First-principles data

Task: estimate the r2SCAN+rVV10 result for 2H-WSe2 (P63/mmc) with V on 4.17% of the W sites (6.7×10²⁰ cm⁻³) (bulk layered crystal, periodic array of neutral dopants, at the undoped r2SCAN+rVV10 lattice) (remark: not checked against measurements; rough, as the carriers share unlike valleys).
Answer: mean Δa/a0 (free cell) -0.133 %, eigenstrain along the c axis -0.652 %, relative change in lattice parameter perpendicular to c at zero stress 0.127 %, linear lattice strain per unit dopant concentration -1.98 Å3 and calculated band gap change due to dopant-induced lattice strain alone -0.032 eV

Task: estimate the r2SCAN result for F-43m AlP containing 7.6×10²⁰ cm⁻³ of O_P defects (3.12% of P sites) (ordered neutral dopants, r2SCAN lattice parameters of the pristine host, site symmetry 3m) (remark: not checked against measurements).
Answer: mean Δa/a0 (free cell) -0.411 %, linear lattice strain per unit dopant concentration -5.41 Å3 and calculated band gap change due to dopant-induced lattice strain alone -0.022 eV

Q: What does r2SCAN give for F-43m AlAs with [Mg_Al] = 1.4×10²¹ cm⁻³ (6.25% of Al sites) (periodic neutral impurities, r2SCAN lattice of the undoped host) (remark: not checked against measurements)?
A: The mean Δa/a0 (free cell) is 0.320 %, the linear lattice strain per unit dopant concentration is 2.34 Å3 and the calculated band gap change due to dopant-induced lattice strain alone is 0.014 eV.

Q: What does r2SCAN give for Tl-doped 3C-SiC (F-43m) with 3.12% of the C sites substituted (1.5×10²¹ cm⁻³) (periodic neutral impurities, r2SCAN lattice of the undoped host) (remark: not checked against measurements)?
A: The mean Δa/a0 (free cell) is 1.163 %, the linear lattice strain per unit dopant concentration is 7.69 Å3 and the calculated band gap change due to dopant-induced lattice strain alone is 0.023 eV.

Task: estimate the r2SCAN result for S-doped 3C-SiC (F-43m) with 3.12% of the C sites substituted (1.5×10²¹ cm⁻³) (periodic neutral impurities, r2SCAN lattice of the undoped host) (remark: not checked against measurements).
Answer: mean Δa/a0 (free cell) 0.468 %, linear lattice strain per unit dopant concentration 3.09 Å3 and calculated band gap change due to dopant-induced lattice strain alone 0.009 eV

Task: estimate the r2SCAN result for GaAs (F-43m) with Sb on 1.56% of the As sites (3.4×10²⁰ cm⁻³) (periodic array of neutral dopants, at the undoped r2SCAN lattice).
Answer: mean Δa/a0 (free cell) 0.132 % and linear lattice strain per unit dopant concentration 3.83 Å3

Task: estimate the r2SCAN result for diamond (space group Fd-3m) doped with 1.56 at.% substitutional gallium on carbon sites (2.8×10²¹ atoms/cm³) (periodic neutral impurities, r2SCAN lattice of the undoped host).
Answer: mean Δa/a0 (free cell) 1.007 % and linear lattice strain per unit dopant concentration 3.63 Å3

Task: estimate the r2SCAN result for GaSb (F-43m) with Cd on 6.25% of the Ga sites (1.1×10²¹ cm⁻³) (periodic array of neutral dopants, at the undoped r2SCAN+rVV10 lattice).
Answer: mean Δa/a0 (free cell) 0.303 % and linear lattice strain per unit dopant concentration 2.75 Å3

Q: What does r2SCAN give for F-43m CdTe containing 9.0×10²⁰ cm⁻³ of Li_Cd defects (6.25% of Cd sites) (ordered array of charge-neutral dopants, undoped lattice constants from r2SCAN+rVV10) (remark: not checked against measurements)?
A: The mean Δa/a0 (free cell) is -0.363 %, the linear lattice strain per unit dopant concentration is -4.02 Å3 and the calculated band gap change due to dopant-induced lattice strain alone is 0.035 eV.

Q: What does r2SCAN give for cubic BN (F-43m) with Be on 1.56% of the B sites (1.3×10²¹ cm⁻³) (periodic array of neutral dopants, at the undoped r2SCAN lattice) (remark: not checked against measurements)?
A: The mean Δa/a0 (free cell) is 0.114 %, the linear lattice strain per unit dopant concentration is 0.85 Å3 and the calculated band gap change due to dopant-induced lattice strain alone is -0.004 eV.

Task: estimate the r2SCAN result for Si3Ge (P-4m2) with Mg on 6.25% of the Ge sites (7.5×10²⁰ cm⁻³) (ordered alloy, periodic array of neutral dopants, at the undoped r2SCAN lattice) (remark: not checked against measurements).
Answer: mean Δa/a0 (free cell) 0.235 %, eigenstrain along the c axis 0.641 %, relative change in lattice parameter perpendicular to c at zero stress 0.032 %, linear lattice strain per unit dopant concentration 3.12 Å3 and calculated band gap change due to dopant-induced lattice strain alone -0.015 eV

Task: estimate the r2SCAN result for F-43m ZnSe containing 3.4×10²⁰ cm⁻³ of In_Zn defects (1.56% of Zn sites) (periodic neutral impurities, r2SCAN lattice of the undoped host) (remark: not checked against measurements).
Answer: mean Δa/a0 (free cell) 0.261 %, linear lattice strain per unit dopant concentration 7.60 Å3 and calculated band gap change due to dopant-induced lattice strain alone -0.034 eV

Q: What does r2SCAN give for AlSb (F-43m) with Si on 1.56% of the Al sites (2.7×10²⁰ cm⁻³) (periodic array of neutral dopants, at the undoped r2SCAN+rVV10 lattice) (remark: not checked against measurements)?
A: The mean Δa/a0 (free cell) is -0.010 %, the linear lattice strain per unit dopant concentration is -0.37 Å3 and the calculated band gap change due to dopant-induced lattice strain alone is 0.000 eV.

Task: estimate the r2SCAN result for wurtzite-structure CdS (P6₃mc) with an Ga concentration of 1.2×10²¹ cm⁻³, i.e. 6.25% of the Cd replaced (ordered array of charge-neutral dopants, undoped lattice constants from r2SCAN+rVV10) (remark: not checked against measurements).
Answer: mean Δa/a0 (free cell) -0.129 %, eigenstrain along the c axis -0.174 %, relative change in lattice parameter perpendicular to c at zero stress -0.107 %, linear lattice strain per unit dopant concentration -1.03 Å3 and calculated band gap change due to dopant-induced lattice strain alone 0.011 eV

Q: What does r2SCAN give for F-43m ZnSe containing 3.4×10²⁰ cm⁻³ of Cl_Se defects (1.56% of Se sites) (periodic neutral impurities, r2SCAN lattice of the undoped host) (remark: not checked against measurements)?
A: The mean Δa/a0 (free cell) is 0.162 %, the linear lattice strain per unit dopant concentration is 4.73 Å3 and the calculated band gap change due to dopant-induced lattice strain alone is -0.021 eV.

Task: estimate the r2SCAN result for hexagonal SiC (4H, P6₃mc) containing 7.6×10²⁰ Zn atoms/cm³ in place of 1.56% of the Si atoms (dopants neutral and periodically arranged, hexagonal-site dopant beside 4 C, cell fixed at undoped r2SCAN, Wyckoff site symmetry 3m) (remark: not checked against measurements; another form is close in energy, and other methods may prefer it).
Answer: mean Δa/a0 (free cell) 0.119 %, eigenstrain along the c axis 0.148 %, relative change in lattice parameter perpendicular to c at zero stress 0.105 %, linear lattice strain per unit dopant concentration 1.58 Å3 and calculated band gap change due to dopant-induced lattice strain alone -0.002 eV

Task: estimate the r2SCAN result for F-43m SiGe with [Mn_Si] = 1.5×10²¹ cm⁻³ (6.25% of Si sites) (ordered alloy, periodic dopants in charge state q = 0, undoped lattice parameters from r2SCAN) (remark: not checked against measurements).
Answer: mean Δa/a0 (free cell) 0.199 %, linear lattice strain per unit dopant concentration 1.36 Å3 and calculated band gap change due to dopant-induced lattice strain alone 0.009 eV

Task: estimate the r2SCAN result for F-43m CdTe containing 2.3×10²⁰ cm⁻³ of Li_Cd defects (1.56% of Cd sites) (ordered array of charge-neutral dopants, undoped lattice constants from r2SCAN+rVV10) (remark: not checked against measurements).
Answer: mean Δa/a0 (free cell) -0.097 %, linear lattice strain per unit dopant concentration -4.31 Å3 and calculated band gap change due to dopant-induced lattice strain alone 0.009 eV

Q: What does r2SCAN give for zinc-doped GaAlAs₂ (P-4m2) with [Zn_Ga] = 1.4×10²¹ cm⁻³ (12.5% of that sublattice) (ordered alloy, periodic dopants in charge state q = 0, undoped lattice parameters from r2SCAN) (remark: not checked against measurements)?
A: The mean Δa/a0 (free cell) is -0.043 %, the eigenstrain along the c axis is -0.031 %, the relative change in lattice parameter perpendicular to c at zero stress is -0.049 %, the linear lattice strain per unit dopant concentration is -0.32 Å3 and the calculated band gap change due to dopant-induced lattice strain alone is 0.004 eV.

Task: estimate the r2SCAN result for Si₃Ge (space group P-4m2) in which N replaces 0.521% of the Si atoms (1.9×10²⁰ cm⁻³) (ordered alloy, periodic array of neutral dopants, site beside 4 Si, at the undoped r2SCAN lattice, site symmetry m) (remark: not checked against measurements).
Answer: mean Δa/a0 (free cell) -0.114 %, eigenstrain along the c axis -0.123 %, relative change in lattice parameter perpendicular to c at zero stress -0.109 %, linear lattice strain per unit dopant concentration -6.04 Å3 and calculated band gap change due to dopant-induced lattice strain alone -0.007 eV

Q: What does r2SCAN give for Zn2SnO4 (P4122) with Hf on 6.25% of the Sn sites (7.7×10²⁰ cm⁻³) (periodic array of neutral dopants, at the undoped r2SCAN lattice) (remark: not checked against measurements)?
A: The mean Δa/a0 (free cell) is 0.012 %, the eigenstrain along the c axis is -0.011 %, the relative change in lattice parameter perpendicular to c at zero stress is 0.023 %, the linear lattice strain per unit dopant concentration is 0.15 Å3 and the calculated band gap change due to dopant-induced lattice strain alone is -0.001 eV.